[r²SCAN] NaScTe2 (space group P-3m1): ρ = 4.78 g/cm3, energy above the convex hull of competing phases = 84 meV per atom, cohesive energy of the solid = 3.74 eV/atom
[r²SCAN] Sc₂FeCoC₂ (space group P4₂/mcm): ρ = 4.77 g/cm3, energy above the convex hull of competing phases = 102 meV per atom, cohesive energy of the solid = 5.82 eV/atom, Fermi-level density of states = 0.08 per eV per atom
[r2SCAN+rVV10] elpasolite Cs₂NaMoCl₆: ρ = 3.59 g/cm3, cohesive energy of the solid = 3.62 eV/atom
[r2SCAN+D4] AuI₂ (space group C2/m): ρ = 6.71 g/cm3
[r²SCAN] CsLuMnS₃ (space group Cmcm): ρ = 4.71 g/cm3, cohesive energy of the solid = 4.65 eV/atom
[r2SCAN+rVV10] BaHgSnTe4 (space group I-4): ρ = 6.05 g/cm3, cohesive energy of the solid = 3.07 eV/atom
[LDA] Ti₄NbOs₂Cu (space group P4/mmm): ρ = 10.51 g/cm3, Fermi-level density of states = 0.87 per eV per atom
[PBE] HfOTe (space group P4/nmm): ρ = 8.25 g/cm3, energy above the convex hull of competing phases = 63 meV per atom, cohesive energy of the solid = 6.06 eV/atom